Simulation summary

We ran DFT (r2SCAN) on monoclinic Ba₇Sc₇F₃₄ (C2/m) and found that its net magnetic moment is 0.02 μB per atom. We ran hybrid DFT (HSE06) on Sc2RuPdC (P4/mmm) and found that its calculated band gap is 0.00 eV. We ran DFT (r2SCAN) on Ca3Ga2Si2 (C2/m) and found that its electrons per atom (filled shells, Ga 4s) is 1.1, its band centre from the Fermi level (filled shells, Ga 4s) is -7.06 eV, its electrons per atom (filled shells, Ga 4p) is 2.8, its band centre from the Fermi level (filled shells, Ga 4p) is -2.74 eV, its electrons per atom (filled shells, Si 3p) is 3.6 and its band centre from the Fermi level (filled shells, Si 3p) is -2.31 eV. When monoclinic C₇H₇BN₂O (P2₁/c) is calculated with hybrid DFT (HSE06), the calculated least direct gap is 3.80 eV and the calculated band gap with spin-orbit coupling is 3.78 eV. We ran r²SCAN+rVV10 on rhombohedral Cs₂Ti₂S₉ (R3) and found that its shear modulus is 8.8 GPa, its Young's modulus is 22.9 GPa, its Poisson ratio is 0.30, its density is 3.09 g/cm³, its hydrostatic bulk modulus is 17.9 GPa and its universal anisotropy index is 2.2. When NaBiZnTe3 (P21/m) is calculated with r²SCAN+rVV10, the volume is 32.0 Å³ per atom. When rhombohedral UHBr₂ (R3m) is calculated with r²SCAN+rVV10 shifted to the HSE06 gap, the refractive index at 589 nm (across c) is 2.50 and the refractive index at 589 nm (along c) is 2.16. We ran r²SCAN+rVV10 on tetragonal La₇Bi₂SbN₂ (I4/mmm) and found that its permittivity at 633 nm (ε1) is 5.1 and its permittivity at 633 nm (ε2) is 5.8.